First-principles data

With DFT-r2SCAN, we obtain for GaScZnS$_4$ [I$\bar{4}$, #82] a ΔH$_f$ of -1.22 eV atom⁻¹.
Calculations on Bi$_2$SnCs$_5$P [P2$_1$/c, #14] with r2SCAN+rVV10 yield a ΔH$_f$ of -0.52 eV atom⁻¹.
Calculations on Ca$_4$GeN$_4$ [I$\bar{4}$, #82] with r2SCANh yield a ΔH$_f$ of -0.65 eV atom⁻¹.
With DFT-r2SCAN, we obtain for NbTiHf$_2$N$_4$ [I$\bar{4}$m2, #119] a ΔH$_f$ of -1.70 eV atom⁻¹.
Calculations on SrBiFeTiO6 [Pc] with DFT-r2SCAN yield a ΔH$_f$ of -2.44 eV atom⁻¹.
With DFT-r2SCAN, we obtain for TiVB2 [Amm2] a ΔH$_f$ of -0.89 eV atom⁻¹.
Calculations on AlAs with DFT-r2SCAN yield a ΔH$_f$ of -0.63 eV atom⁻¹. When it is measured, the formation enthalpy is -116.3 kJ/mol (zincblende, 300 K).
With DFT-r2SCAN, we obtain for Ni$_4$CoMn$_4$Li$_3$Ge$_4$ [P$\bar{4}$3m, #215] a ΔH$_f$ of -0.32 eV atom⁻¹.